rev-vdW-DF2 with HSE06 band edges predicts that Na_Te in α-tellurium dioxide (space group P41212) (chemical potentials referenced to the elemental phases) (remark: not checked against measurements) has a formation energy for EF in the middle of the band gap of -0.42 eV and a most stable charge state with the Fermi level at midgap of -3 e.
PBEsol ΔSCF on r²SCAN+rVV10 geometries predicts that a surface Ta atom (bonded to 5 N, and to C of the adsorbate; 0.6 Å below the adsorbate-free surface's top heavy atom; one of 3 alike) beside intact adsorbed aniline on bare cubic TaN(100), distorted (coverage 0.65 per nm²) (remark: its lab check passed, but had no case like this; the thin slab distorts; the surface is metastable, as it has a lower form; the slab is probably too thin, so it may be 0.4 eV off; its calibration, in a metal, may not carry over) has a Ta 4f7/2 core-level binding energy relative to EF (calibrated against one experimental peak) of 23.69 eV.
PBEsol ΔSCF on r²SCAN+rVV10 geometries predicts that a Cl atom (bonded to Ta) of intact adsorbed TaCl5 on adsorbate-free Rh (111) facet (at a coverage of 1.01/nm²) (remark: its lab check passed, but had no case like this; a charge-transfer final state, so the main line may lie higher) has a Cl 2p3/2 core-level binding energy relative to EF (calibrated against one experimental peak) of 197.82 eV.
HSE06 on r²SCAN geometries predicts that a Zn atom (bonded to 4 O; 2.37 Å from the defect) at interstitial H (charge -1; as a hydroxyl; nearest metals Zn at 2.4 Å, Zn at 2.4 Å, Ga at 2.5 Å, In at 2.9 Å and Ga at 2.9 Å) in low-density a-InGaZnO4 model with ρ = 5.53 g·cm⁻³ (remark: such values missed their lab check; a learned potential made the glass; metals trap two of the electrons, and in HSE06 such forms are almost never as stable as charge +1; includes a lasting rearrangement of the glass) has a nuclear quadrupole coupling constant C_Q of ⁶⁷Zn of -15.5 MHz.
PBEsol ΔSCF on HSE06 geometries gives a Zn atom (bonded to 1 H at 1.69 Å and 3 O at 1.92 to 1.98 Å; bonded to the added H; 1.4 Å into the amorphous InGaZn4O7 from the interface) at an O vacancy with added 2 H (charge +2; 1.4 Å into the amorphous Al2O3 from the interface) in a stack of a-Al2O3-coated a-InGaZn4O7 (remark: atoms' shifts narrowly missed their lab check; one small model of the interface; includes a wider rearrangement of the stack) a Zn 2p core-electron binding energy shift (ΔCEBE), zeroed at the interior average of the amorphous InGaZn4O7 film without the defect of 0.75 eV, an initial-state term of the Zn 2p XPS chemical shift, measured from the mean peak position within the amorphous InGaZn4O7 layer of the model without the defect of 0.97 eV and a Zn 2p final-state shift, referenced to the mean peak position in the interior of the pristine amorphous InGaZn4O7 of -0.22 eV.
LAK + defect scattering theory predicts that off-center substitutional N at the W site in pentatungsten trisilicide (space group I4/mcm) (W-16k site) (remark: not checked against measurements; spin-orbit coupling would change it; another form has nearly the same energy) has an isotropic average of the dilute-limit defect resistivity per at.% of 52.3 μΩ cm per at.%.
TASK gives H_i point defect near the interface of a-SiO2 on a-InGaZnO4 (0.9 Å from interface 1 in a-InGaZnO4, bonded to 1 O for q = +1 and to 2 Ga for q = -1) (remark: one site in one model; one charge is only metastable; the glass itself may hold the carrier; the same calculation in HSE06 missed its lab check) a (+1/-1) charge transition level above the VBM of amorphous InGaZnO4 of 2.76 eV.
r²SCAN+rVV10 gives free-standing SnO2 in the rutile structure (P42/mnm, (101) slab, thickness = 7 cation layers) (clean slab) (remark: not checked against measurements; the k-mesh can miss a band edge) a bulk-referenced electron affinity (average of the two surfaces) of 6.01 eV.
r²SCAN+rVV10 gives the etch step (*O)3Si(NH2) + HF(g) → (*O)3SiF + NH3(g) (HF replacing NH2) on (101) surface of α-cristobalite SiO2 with a single-silanol density of 4.9 nm⁻² (computational cell spanning 1.63 nm² in the surface plane) (remark: not checked against measurements) an initial-state adsorption energy Ead (negative for binding) of -0.87 eV, an energy of reaction for infinitely separated reactants and products of -0.73 eV, an energy of the adsorbed products relative to the separated reactants of -1.08 eV and an E_des of the gaseous product of 0.35 eV.
r²SCAN+rVV10 predicts that tricarbonyl(trimethylenemethane)ruthenium adsorbed on a full inhibitor layer of acetic acid (bound by AcOH + OH* → C2H3O2* + H2O; 6.7 per nm²) on amorphous HfO2 with 6.7 OH per nm² (1.19 nm² cell) (remark: not checked against measurements; one patch of a glass that a learned potential made) has an adsorption energy of the intact molecule, negative when bound of -0.64 eV.
r2SCAN predicts that the three-layer twin on (111) in gallium phosphide (space group F-43m) (both interfaces combined) (remark: not checked against measurements) has a fault energy per unit area of 42.4 mJ/m² and an unrelaxed fault energy of 44.4 mJ/m².
optB86b-vdW on r²SCAN geometries predicts that Co on C's site in W2C (space group P-31m) (the lowest of the inequivalent sites, rich limits set by the pure elements or spontaneous vacancies, ignoring other compounds) (remark: not checked against measurements) has a Co impurity formation energy in the W-rich limit, referenced to bulk Co of 3.15 eV and a Co impurity formation energy in the C-rich limit, referenced to bulk Co of 3.31 eV.
ωB97X-D3(BJ) gives gaseous OsOCl2⁻ (doublet, anion of: dichlorooxoosmium) a zero-point energy of 0.134 eV.
PBE0-D3(BJ) on r²SCAN+rVV10 geometries predicts that one H2 molecule in amorphous SiO_x network with stoichiometry x = 1.5 (represented by Si44O66) (bottleneck geometry for a single cell: centre to nearest atom of the empty glass 2.29 Å, ring composition 7 Si and 7 O, shortest guest–glass separation H···O 2.36 Å) (remark: not checked against measurements; the glass is a bond-switching model) has an overall permeation barrier along the optimal minimum-energy path (MEP) through the glass, referenced to the isolated gas species of 0.28 eV and a migration barrier from the lowest-energy site to the highest saddle point on the most favorable path through the glass of 0.44 eV.
r²SCAN+rVV10 predicts that one Zn atom on free-standing monolayer 1H-MoSe2 with two Se vacancies, one in each face and as close as they can be (remark: this method missed its lab check) has an E_sheet + E_free atom − E_sheet+atom at the most stable site of 0.69 eV, an energy at the top of the pass-through barrier, relative to the atom far from the sheet of 1.31 eV, an adsorption energy at the most stable site relative to bulk Zn, negative if more stable than the bulk of 1.00 eV, a transition-state energy for passing through the sheet, relative to bulk Zn of 3.00 eV, an energy at the most stable site relative to an adatom on the pristine sheet of -0.49 eV and a ΔETS for passing through the sheet (ref. adatom on pristine sheet) of 1.51 eV.
r2SCAN predicts that interfacial Co in the Mo(110)/Ti-TiN(111) coincidence interface (Ti-terminated TiN) (most favorable segregation site, 1 solute per 0.98 nm², supercell with 14:13 surface cells, rotation angle 0.8°, in-plane strains in TiN of 0.2% and -2.7%) (remark: an idealized interface, with no sites tried inside the TiN) has a nearest Ti neighbour distance from the Co solute of 2.66 Å, a nearest Mo neighbour distance from the Co solute of 2.67 Å, a nearest N neighbour distance from the Co solute of 3.55 Å, an atoms-in-molecules (AIM) charge of the Co solute atom of -0.55 e, an atomic magnetic moment of the Co solute, Hirshfeld partitioning of 1.81 Bohr magnetons and a Voronoi atomic volume of segregated Co of 15.8 Å³.
r²SCAN+rVV10 predicts that the reaction HfCl2* + F* + HCl(g) → HfCl3* + HF(g) at a top Hf atom (originally bonded to 6 F) on HfF4 surface with (100) orientation (simulation cell with a 1.52 nm² cross-section parallel to the surface) (remark: not checked against measurements; a state may be metastable) has an energy change on ligand uptake of 0.60 eV.
optB88-vdW//rev-vdW-DF2 predicts that the reaction H2* → 2 H* on Ru(0001) precovered with 1.3 chd per nm² (1.59 nm² cell, chd: 1,3-cyclohexadiene) (remark: the same calculation in rev-vdW-DF2 missed its lab check on clean surfaces' barriers; the search may have missed a lower arrangement of the layer; the clean surface's cell may differ in width) has a ΔΔE_TS (covered − clean, each vs. gas phase) of 0.02 eV.
rev-vdW-DF2 gives the B penetration TS at RuAl(100) (Al-terminated) (boron coverage 1.4 nm⁻², connecting the most favorable sites at most 2.15 Å and 2.15–4.3 Å beneath the surface) a maximum host-atom displacement Δr_max of 0.88 Å and an elastic energy of the host crystal of 2.56 eV.
PBEsol ΔSCF on r²SCAN+rVV10 geometries gives an N atom (bonded to H, C and N) of intact adsorbed 1,2,4-triazole on adsorbate-free Cu (111) facet (at a coverage of 1.14/nm²) (remark: its lab check passed, but had no case like this) a N 1s core-level binding energy relative to EF (calibrated against one experimental peak) of 401.34 eV.
optB86b-vdW on r²SCAN geometries gives Cu on N's site in TiN (space group Fm-3m) (rich limits set by the pure elements or spontaneous vacancies, ignoring other compounds) (remark: not checked against measurements) a Cu impurity formation energy in the Ti-rich limit, referenced to bulk Cu of 3.25 eV and a Cu impurity formation energy in the N-rich limit, referenced to bulk Cu of 5.77 eV.
CCSD(T)//ωB97X-D3(BJ) gives the electron-induced loss of a singly charged oxygen cation from gas-phase CrOBr3 leaving neutral CrBr3 and 2 free electrons (remark: not checked against measurements; some of this molecule's thresholds have a large triples correction) a reaction threshold energy from thermochemistry at 0 K of 18.04 eV.
LAK on r²SCAN geometries predicts that an O atom (bonded to 1 In, 1 Ga and 1 Zn; to 2 In and 1 Zn without the defect; 2.48 Å from the defect) at interstitial H (charge -1; as H on metal; nearest metals Zn at 1.7 Å, In at 1.8 Å, Ga at 2.8 Å, In at 3.2 Å and Zn at 3.2 Å) in amorphous mixed oxide of indium, gallium and zinc in the atomic proportions 1:3:2 (remark: such values missed their lab check; a learned potential made the glass; the structure isn't a minimum in HSE06; usually not the lowest form at this charge; the sign means little, as η is near 1) has an oxygen-17 quadrupolar coupling C_Q of -5.04 MHz.
transition-state theory on r²SCAN+rVV10 gives the reaction S (adatom) + Si (top layer) → S (top layer) + Si (adatom) (an adatom's exchange into the top layer) on adsorbate-free Si(001)-(2×1) strained biaxially by −1.5% in the surface plane (cell cross-section 2.29 nm² parallel to the surface) (remark: not checked against measurements; a bare dimer is flat rather than buckled in some state) a decadic logarithm of the kinetic constant for passing over the barrier, k in s⁻¹, at 400 °C of 1.2, a decadic logarithm of the kinetic constant for passing over the barrier, k in s⁻¹, at 600 °C of 3.9, a decadic logarithm of the kinetic constant for passing over the barrier, k in s⁻¹, at 800 °C of 5.7 and a decadic logarithm of the kinetic constant for passing over the barrier, k in s⁻¹, at 1000 °C of 6.8.
ωB97X-D3(BJ) predicts that gaseous SnCl3(OEt)⁻ (doublet, anion of: trichloro(ethoxo)tin) has a zero-point energy of 1.984 eV.
r²SCAN+rVV10 gives polar orthorhombic (Pca21) Hf0.5Zr0.5O2 with uncompensated vacancies on 1.56% of the O sites (stress-free, one quasi-random Hf16Zr16O63 cell, uniform polarization reversal through the tetragonal structure) (remark: this method missed its lab check; real films switch at far lower fields) an intrinsic switching field from the maximum slope of the energy path, forward of 14.6 MV/cm and a backward-switching intrinsic Ec, from the steepest gradient of the energy–polarization path of 14.3 MV/cm.
rev-vdW-DF2 gives a 5-layer stack of MoS2 in AbA CaC AcA CaC AcA stacking (sites lettered from the bottom, anions in capitals) (remark: not checked against measurements) a fixed lattice constant (a = a_monolayer) of 3.163 Å, an areal binding energy per interlayer interface of 22.74 meV/Å^2, a Δφ (electrostatic potential in vacuum, above minus below) of 63.0 mV and a P_2D (out of plane, positive upward) of 0.558 pC/m.
r²SCAN+rVV10 gives one H2O molecule in amorphous SiO2 network averaging 1/6 OH group per Si atom (model stoichiometry Si36O75H6) (at rest in the deepest energy well of a single cell, centered 2.35 Å from the closest atom of the undisturbed matrix, with a closest contact of 1.59 Å between O and H) (remark: the glass is a bond-switching model) a total Bader charge of the molecule of 0.02 e, a maximum bond length in the molecule of 0.975 Å, a displacement of the most displaced atom of the amorphous host of 1.19 Å and a glass strain energy of 0.18 eV.
r²SCAN+rVV10 predicts that the reaction MoO2Cl2 → MoO2Cl* + Cl* at a full inhibitor layer of hexafluoroacetylacetone (enol) (bound by Hhfac → C5HO2F6* + ½ H2; 2.6 per nm²), less one molecule per cell, on bare (110) face of molybdenum (cell footprint 1.54 nm²) has a Bader atomic charge of the Cl atom taking part in the reaction, at the transition state of -0.57 e.
r²SCAN + a Boltzmann size-effect model gives LiPt7 (space group Fm-3m) (J ⟂ [10-1] within the (111) surface plane, single crystal, Fuchs-Sondheimer-type diffuse surfaces with p = 0) (remark: not checked against measurements; its bulk resistivity comes from a calculation that missed its lab check) a film resistivity ρ at t = 5 nm, T = 295 K of 14.7 uOhm cm, a film resistivity ρ at t = 10 nm, T = 295 K of 13.0 uOhm cm and a film resistivity ρ at t = 20 nm, T = 295 K of 12.1 uOhm cm.
CCSD(T)//ωB97X-D3(BJ) gives the WF3⁺ + OH + 2e⁻ channel in electron ionization of gas-phase WF3(OH) (remark: not checked against measurements; a ground state's spin is unsure) a reaction threshold energy from thermochemistry at 0 K of 13.11 eV.
RPBE on rescaled r²SCAN geometries gives an isolated [111] wire in vacuum, 0.57 nm in diameter, of tantalum (space group Im-3m) (4 atoms per unit cell) (remark: partly reconstructed from the ideal cut) a max. site magnetic moment of 0.21 Bohr magnetons, a lowest site magnetic moment (largest moment taken as positive) of 0.06 Bohr magnetons and a net magnetic moment per 4-atom cell (sum of atomic moments) of 0.54 Bohr magnetons.